DFT results

## amorphous HfO2 with 6.7 OH per nm², reaction O-H* + HfCp(NMe2)3 → O-Hf(C5H5)(NMe2)2* + HNMe2 (HfCp(NMe2)3 = (cyclopentadienyl)tris(dimethylamido)hafnium) at a full inhibitor layer of benzotriazole (bound by benzotriazole + OH* → C6H4N3* + H2O; 4.2 per nm²), 1.19 nm² cell
r²SCAN+rVV10 results
remark: not checked against measurements; a surface atom is drawn up, over an unknown barrier; from a constrained structure, not a true saddle; one patch of a glass that a learned potential made
E$_{TS}$ relative to the separated reactants: 3.57 eV
E$_{TS}$ − E$_{IS}$, with the adsorbed state as initial state (IS): 4.52 eV
shift of the transition-state energy by the inhibitor, inhibited less uninhibited surface, each at its best site: 5.30 eV

## clean (110) surface of molybdenum, reaction [C4H9S]* + Al(iBu)3 → iBu* + [C4H9S]Al(iBu)2 (Al(iBu)3 = triisobutylaluminium) at a full inhibitor layer of butanethiol (bound by BuSH → C4H9S* + ½ H2; 5.9 per nm²), 1.54 nm² supercell
r²SCAN+rVV10 results
remark: not checked against measurements; an inhibitor lifts off the surface, over an unknown barrier; from a constrained structure, not a true saddle
E$_{TS}$ relative to the separated reactants: 5.87 eV
E$_{TS}$ − E$_{IS}$, with the adsorbed state as initial state (IS): 6.57 eV

## clean (111) surface of rhodium, reaction MoCl5 → MoCl4* + Cl* at a full inhibitor layer of (dimethylamino)trimethylsilane (bound by SiMe3(NMe2) → SiC5H14N* + ½ H2; 2.0 per nm²), less one molecule per cell,, 0.99 nm² supercell
rev-vdW-DF2//r²SCAN+rVV10 results
remark: not checked against measurements; its electronic state is in doubt; r2SCAN+rVV10's magnetism here may be an artefact
E$_{TS}$ relative to the separated reactants: -3.81 eV
E$_{TS}$ − E$_{IS}$, with the adsorbed state as initial state (IS): 0.02 eV
shift of the transition-state energy by the inhibitor, inhibited less uninhibited surface, each at its best site: 0.36 eV
reaction energy with the products still adsorbed, referenced to the separated reactants: -4.75 eV

## amorphous SiO2 with 4.1 OH per nm², reaction O-H* + MoO2Cl2 → O-MoO2Cl* + HCl at a full inhibitor layer of (dimethylamino)dimethyl(octyl)silane (bound by SiMe2(nOct)(NMe2) + H* → SiC10H23* + C2H7N; 2.8 per nm²), less one molecule per cell,, 1.45 nm² cell
rev-vdW-DF2//r²SCAN+rVV10 results
remark: not checked against measurements; one patch of a glass that a learned potential made; the reference layer relaxed to a lower form; the slab has a lower form
E$_{TS}$ relative to the separated reactants: 0.42 eV
E$_{TS}$ − E$_{IS}$, with the adsorbed state as initial state (IS): 0.91 eV
reaction energy with the products still adsorbed, referenced to the separated reactants: 0.34 eV
reaction energy including product desorption, relative to the separated reactants: 0.28 eV

## clean (110) surface of tungsten, reaction HfI4 → HfI3* + I* at a full inhibitor layer of aniline (bound by aniline → C6H6N* + ½ H2; 2.7 per nm²), less one molecule per cell,, 1.48 nm² supercell
r²SCAN+rVV10 results
remark: not checked against measurements
E$_{TS}$ relative to the separated reactants: -2.05 eV
E$_{TS}$ − E$_{IS}$, with the adsorbed state as initial state (IS): 0.70 eV
shift of the transition-state energy by the inhibitor, inhibited less uninhibited surface, each at its best site: 3.14 eV

## clean (0001) surface of ruthenium, reaction Hf(NMe2)4 → C8H23HfN4* + H* (by C-H scission; Hf(NMe2)4 = tetrakis(dimethylamido)hafnium) at a full inhibitor layer of 1-octanethiol (bound by OctSH → C8H17S* + ½ H2; 5.7 per nm²), 1.57 nm² supercell
rev-vdW-DF2//r²SCAN+rVV10 results
remark: not checked against measurements; a structure isn't fully relaxed; from a constrained structure, not a true saddle; the inhibitors move aside, over an unknown barrier
E$_{TS}$ relative to the separated reactants: 5.95 eV
E$_{TS}$ − E$_{IS}$, with the adsorbed state as initial state (IS): 6.39 eV
shift of the transition-state energy by the inhibitor, inhibited less uninhibited surface, each at its best site: 8.78 eV

## NH$_{2}$/H-terminated Si(100)-(2×1) (one of each per dimer, all NH$_{2}$ on the same side of the dimer row), reaction Ru(tmm)(CO)3 → Ru(tmm)(CO)2* + CO (Ru(tmm)(CO)3 = tricarbonyl(trimethylenemethane)ruthenium) at a full inhibitor layer of butanethiol (bound by BuSH + NH2* → C4H9S* + NH3; 3.4 per nm²), less one molecule per cell,, 1.18 nm² supercell
optB88-vdW//r²SCAN+rVV10 results
remark: not checked against measurements; an unconfirmed saddle
E$_{TS}$ relative to the separated reactants: 0.96 eV
E$_{TS}$ − E$_{IS}$, with the adsorbed state as initial state (IS): 1.78 eV
shift of the transition-state energy by the inhibitor, inhibited less uninhibited surface, each at its best site: -0.03 eV

## clean TiN(100), reaction [C4H7O2]* + Mo(CO)6 → [C4H7O2]Mo(CO)5* + CO at a full inhibitor layer of butanoic acid (bound by nPrCOOH → C4H7O2* + ½ H2; 5.6 per nm²), less one molecule per cell,, 1.78 nm² supercell
optB88-vdW//r²SCAN+rVV10 results
remark: not checked against measurements; a higher saddle may lie on the way; an unconfirmed saddle
E$_{TS}$ relative to the separated reactants: 0.92 eV
E$_{TS}$ − E$_{IS}$, with the adsorbed state as initial state (IS): 1.47 eV

## Si$_{0.5}$Ge$_{0.5}$(100) surface in which each Si–Ge dimer has OH on Si and H on Ge, with the OH alternating between the two sides of the row, reaction O-[C3H9Si]* + Hf(NMe2)4 → O-Hf(NMe2)3* + [C3H9Si]NMe2 (Hf(NMe2)4 = tetrakis(dimethylamido)hafnium) at a full inhibitor layer of (dimethylamino)trimethylsilane (bound by SiMe3(NMe2) + H* → SiC3H9* + C2H7N; 3.3 per nm²), less one molecule per cell,, 1.22 nm² supercell
rev-vdW-DF2//r²SCAN+rVV10 results
remark: not checked against measurements; from a constrained structure, not a true saddle; one random arrangement of the alloy
E$_{TS}$ relative to the separated reactants: 1.69 eV
E$_{TS}$ − E$_{IS}$, with the adsorbed state as initial state (IS): 2.33 eV

## clean (111) surface of copper, reaction [C4H9S]* + Hf(MeCp)2Me2 → Me* + [C4H9S]Hf(MeCp)2Me (Hf(MeCp)2Me2 = dimethylbis(methylcyclopentadienyl)hafnium) at a full inhibitor layer of butanethiol (bound by BuSH → C4H9S* + ½ H2; 6.1 per nm²), less one molecule per cell,, 1.48 nm² supercell
rev-vdW-DF2//r²SCAN+rVV10 results
remark: not checked against measurements; an inhibitor lifts off the surface, over an unknown barrier; from a constrained structure, not a true saddle
E$_{TS}$ relative to the separated reactants: 3.53 eV
E$_{TS}$ − E$_{IS}$, with the adsorbed state as initial state (IS): 4.08 eV

## amorphous Ta$_{2}$O$_{5}$ with 4.7 OH/nm², reaction Ru(tmm)(CO)3 → Ru(tmm)(CO)2* + CO (Ru(tmm)(CO)3 = tricarbonyl(trimethylenemethane)ruthenium) at a full inhibitor layer of butylphosphonic acid (bound by BuPO3H2 + OH* → PC4H10O3* + H2O; 4.7 per nm²), 1.27 nm² supercell
ωB97M-V//r²SCAN+rVV10 results
remark: not checked against measurements; a structure isn't fully relaxed; from a constrained structure, not a true saddle; one patch of a glass that a learned potential made; other bonds change too; the inhibitors move aside, over an unknown barrier; the slab has a lower form
E$_{TS}$ relative to the separated reactants: 9.39 eV
E$_{TS}$ − E$_{IS}$, with the adsorbed state as initial state (IS): 10.02 eV
shift of the transition-state energy by the inhibitor, inhibited less uninhibited surface, each at its best site: 8.75 eV

## hydroxylated monoclinic ZrO2(-111), with 4.5 bridging OH per nm², reaction O-H* + Ru(acac)3 → O-Ru(acac)2* + Hacac (Ru(acac)3 = tris(acetylacetonato)ruthenium), 1.33 nm² cell
HSE06-D3(BJ)//r²SCAN+rVV10 results
remark: r2SCAN+rVV10 missed its lab check on barriers; crowded by its periodic images
E$_{TS}$ relative to the separated reactants: -0.74 eV